Calculated properties

r2SCAN meta-GGA run on Si interstitial in a-Ta39Al14N47, largest-void insertion with ionic relaxation, mean of the per-site values (remark: not checked against measurements; a learned potential made the glass) finished: heat of solution relative to bulk Si = 1.69 eV
TASK run on a C vacancy near the interface of SiO2 on the polar faces of 4H-SiC (model 3), 0.7 Å into the 4H-SiC from interface 2, the C face, (000-1), of 4H-SiC against SiO2, at a site bonded to 4 Si (remark: one site in one model; the defect moves or rebonds away from this site; includes a wider rearrangement of the stack; not converged with the cell's size; the same calculation in HSE06 missed its lab check) finished: Fermi level above the 4H-SiC VBM at which charge states +2 and 0 have equal formation energy = 0.69 eV
PBE0-D3(BJ) on r2SCAN+rVV10 geometries run on borosilicate glass with an atomic ratio B:Si = 4:15 (modeled as Si30B8O72), reaction B-O + H2 → B-H + H-O of one molecule with one B-O bond, at one 1.37 Å bond of the attacked BO3 unit, selected for low transition-state energy, the leaving O bridging 1 B and 1 Si at an angle of 124° (remark: the same calculation in r2SCAN+rVV10 missed its lab check on reaction energies; the glass is a bond-switching model) finished: overall reaction energy from the free gas molecule and guest-free glass to the product (negative if downhill) = 0.60 eV
transition-state theory with Eckart tunneling on ωB97M-V//ωB97X-D3(BJ) run on abstraction SiH(CH3)3(g) + Cl(g) → Si(CH3)3(g) + HCl(g) (remark: in ωB97M-V at 300 °C it's limited by collisions, so only an upper bound; overstated, as the saddle lies below the reactants) finished: log10 k at 100 °C (high-pressure limit, k in cm³ molecule⁻¹ s⁻¹) = -9.3, log10 k at 200 °C (high-pressure limit, k in cm³ molecule⁻¹ s⁻¹) = -9.3, log10 k at 300 °C (high-pressure limit, k in cm³ molecule⁻¹ s⁻¹) = -9.3, log10 k at 400 °C (high-pressure limit, k in cm³ molecule⁻¹ s⁻¹) = -9.2
LAK on r2SCAN geometries run on amorphous oxide of Ga and Zn in the atomic ratio 1:1, Ga atom (bonded to 5 O; to 4 O without the defect; 2.67 Å from the defect) at interstitial H (charge +1; as a hydroxyl; nearest metals Ga at 2.4 Å, Zn at 2.4 Å, Ga at 2.7 Å, Ga at 2.7 Å and Zn at 2.9 Å) (remark: such values missed their lab check; a learned potential made the glass; includes a lasting rearrangement of the glass) finished: ⁷¹Ga quadrupole coupling C_Q (eQV_zz/h) = 20.4 MHz
r2SCAN meta-GGA run on F-doped InGaZnO4 (R3m, 1% of O sites, 4.9×10²⁰ cm⁻³), Ga and Zn in separate layers, periodic neutral dopants, site beside 1 Ga and 3 Zn, undoped r2SCAN lattice, site symmetry 3m, no SOC (remark: not checked against measurements; another form is close in energy, and other methods may prefer it) finished: number of conduction-band electrons per donor = 1
CCSD(T)//ωB97X-D3(BJ) run on gas-phase ion-pair formation e⁻ + HiPr-fmd → (CH3)2CHNHCHNC(CH3)2⁺ + H⁻ + e⁻, parent molecule: N,N'-diisopropylformamidine (remark: not checked against measurements) finished: thermodynamic threshold (T = 0 K) = 8.21 eV
PBEsol ΔSCF on r2SCAN+rVV10 geometries run on hydroxylated wurtzite ZnO(0001), with 5.6 bridging OH per nm², Sn atom (in C4H13N2OSn; bonded to 2 N and O, and to 2 O of the surface) of the adsorbed product of the step O-Sn(NMe2)3* + H2O → O-Sn(NMe2)2(OH)* + HNMe2 (earlier: Sn(NMe2)4 binds at O-H and loses NMe2 as HNMe2), coverage 0.92 per nm² (remark: its lab check passed, but had no case like this; the slab has an unscreened polarization field; the slab's own field lowers the top's lines by roughly 0.2 eV against the substrate's; its calibration, in a metal, may not carry over; the product may have lower forms) finished: Sn 3d5/2 core-level binding energy (CLBE, from the surface's pre-adsorption vacuum level, aligned to one measured peak) = 489.15 eV